Formula	Space group	Functional	Result	lab value
CoPt2Zn	P4/mmm	DFT (r2SCAN)	mass per unit volume 15.37 g/cm^3; E_compound − E_competing phases 36 meV per atom; atomization energy per atom 4.74 eV/atom; DOS(EF) 0.38 per eV per atom	-
spinel ZnAl2Se4	-	DFT (r2SCAN)	mass per unit volume 4.87 g/cm^3; E_compound − E_competing phases 42 meV per atom; atomization energy per atom 3.63 eV/atom	density = 4.84 g/cm³ (spinel, high-pressure phase, made at 4.5 GPa and 400 C, X-ray density)
RbTl3Te4	C2/m	DFT (PBEsol)	mass per unit volume 7.61 g/cm^3; DOS(EF) 0.32 per eV per atom	-
SrIr2As2	I4/mmm	DFT (PBE)	mass per unit volume 10.07 g/cm^3; E_compound − E_competing phases -18 meV per atom; atomization energy per atom 5.04 eV/atom; DOS(EF) 0.44 per eV per atom	-